DFT results

1. rhombohedral LaAlO3 in R-3c, N on O's site, charge +3, C1 symmetry: r2SCAN average distance between the defect N atom and 2 neighboring O atoms 1.481 Å, total spin moment m_spin 0 Bohr magnetons